Compound  Space group  System  Method  Remark  Result
decomposition of surface-bound Rh(C2H5)(CO)2 to surface-bound Rh(C2H4)(CO)2 and hydrogen adatom on Rh(111)  -  -  rev-vdW-DF2  further bonds break past the saddle  d(C–H) at the transition state for the bond being cleaved 1.67 angstrom; magnitude of the imaginary frequency at the transition state in the rigid-slab approximation 517 cm-1; net Bader charge of the adsorbate at the transition state -0.13 e; zero-point vibrational energy correction to the forward reaction barrier -0.10 eV
the gas-phase dissociative ionization e⁻ + MoMe(CO)3 → Mo(CO)3⁺ + CH3 + 2 e⁻  -  -  ωB97M-V//ωB97X-D3(BJ)  not checked against measurements  thermochemical onset at 0 K 9.47 eV
reaction Ru(CH2CHCHCH2)(CO)3(g) + 11 O3(g) → Ru(s) + 4 CO2(g) + 3 CO(g) + 11 O2(g) + 3 H2O(g)  -  -  ωB97M-V with measured sublimation enthalpies  this method missed its lab check  298 K reaction enthalpy -44.00 eV
amorphous InGaZnO4 of low density (5.53 g/cm³)  -  Ga atom (bonded to 4 O; 3.44 Å from the defect) at interstitial H (charge +1; as a hydroxyl; nearest metals Zn at 2.3 Å, Ga at 2.4 Å, Zn at 2.8 Å, Zn at 2.9 Å and Zn at 3.1 Å)  DFT (r2SCAN)  not checked against measurements; a learned potential made the glass; without the cell's charged background, about 0.2 eV higher per unit of positive charge; with the core hole its sign may differ  initial-state ΔBE(Ga 1s) vs. the Ga mean in the defect-free film 0.07 eV; initial-state Ga 1s core-level shift (CLS) from the same atom's binding energy in the pristine structure 0.05 eV
β-Si3N4(0001) with 6.0 OH/nm² and 6.0 NH/nm²  -  reaction O-H* + Ru(acac)3 → O-Ru(acac)2* + Hacac (Ru(acac)3 = tris(acetylacetonato)ruthenium), slab cell with a surface area of 1.50 nm²  r²SCAN+rVV10  the saddle covers only part of the step; the slab has a lower form  zero-point energy correction to the transition-state energy relative to the separated reactants 0.03 eV
the aqueous reaction H2O + Ti(OH)3(NHTi(OH)3) → Ti(OH)3(NH2) + Ti(OH)4  -  undissociated molecules at 1 mol/L in pure water, no explicit solvent  PBE0-D3(BJ)/SMD//B3LYP-D4  checked against only a few measurements  reaction free energy at 25 °C -71.9 kJ/mol
gas-phase electron-impact dissociative ionization CF3CHFCHF2 + e⁻ → F⁺ + CHF2CHCF3 + 2e⁻  -  parent molecule: 1,1,1,2,3,3-hexafluoropropane  PBE0-D3(BJ)//ωB97X-D3(BJ)  -  thermochemical onset at 0 K 21.95 eV
product complex of the gas-phase ligand exchange AlH(CH3)2 + AlH3 → AlH2(CH3) + AlH2(CH3)  -  multiplicity: singlet  PW6B95-D3(BJ)//ωB97X-D3(BJ)  not checked against measurements  ΔH(298 K) relative to separated reactants -151.1 kJ/mol
gaseous Mo(N(CH3)2)3(SiH3)  -  -  r²SCAN-D4//ωB97X-D3(BJ)  a ground state's spin is unsure  singlet–triplet energy difference (singlet minus triplet) 5.7 kJ/mol
gaseous Ni(dmamp)2  -  name: bis(1-dimethylamino-2-methyl-2-propoxo)nickel  ωB97M-V//ωB97X-D3(BJ)  not checked against measurements  IP_vert 6.70 eV; IP_ad 6.38 eV; adiabatic electron affinity 0.19 eV; vertical detachment energy (VDE) of the anion 0.68 eV
aqueous conversion of [Co(C3H5NO2S)(H2O)3] (octahedral, quartet, ligand bound by 1 amine N, 1 carboxyl O and 1 thiol S) to [Co(C3H5NO2S)(H2O)4] (octahedral, quartet, ligand bound by 1 amine N and 1 thiol S)  -  balanced by liquid water; ligand, in any protonation state: L-cysteinate  LC-ωPBE-D3(BJ)/SMD//B3LYP-D4 with no outer waters  not checked against measurements  change in standard Gibbs free energy at 25 °C 19.2 kJ/mol
o-phase Hf0.5Zr0.5O2 with W(001) top and bottom electrodes  -  mean line of the regular O atoms 3 to 5.5 Å from the metal in the orthorhombic Hf0.5Zr0.5O2 in a stack  r²SCAN ΔSCF  one small model of the interface; the oxide's binding energies are probably too high  O 1s XPS peak position in binding energy (EF = 0, calibrated to one measured peak) 531.12 eV
TaSi2  P6222  antisite disorder, long-range order parameter 0.90, where 1 is ordered and 0 random  r²SCAN on PBEsol geometries  -  electronic density of states at the Fermi energy, N(EF) 0.33 states/(eV atom); energy per atom relative to the perfect crystal 0.132 eV/atom
elementary step CH3CH(CH3)NC(CH3)(O)NCH(CH3)CH3* + O* → CH3CH(CH3)NC(CH3)(O)NC(CH3)CH3* + OH* on Co(0001)  -  -  RPBE//rev-vdW-DF2  not checked against measurements  reaction energy relative to isolated adsorbed species, without coadsorbate interactions -0.27 eV
gas-phase bond fission of MoHF3 yielding MoF3 + H  -  -  PBE0-D3(BJ)//ωB97X-D3(BJ)  not checked against measurements  0 K bond dissociation energy 2.36 eV
gas-phase reaction Cu(acac)2 + HF → CuF(acac) + Hacac  -  acac: acetylacetonato  ωB97M-V//PBE0-D3(BJ)  not checked against measurements; the saddle lies below the separated products; the barrier from the reactants' complex may be much higher  one-step enthalpic barrier at 298 K, measured from the isolated reactants 12.3 kJ/mol; Gibbs free energy of activation at 298 K and 1 bar (one step, relative to separated reactants) 52 kJ/mol; Gibbs free energy of activation at 500 K and 1 bar (one step, relative to separated reactants) 81 kJ/mol; Gibbs free energy of activation at 700 K and 1 bar (one step, relative to separated reactants) 109 kJ/mol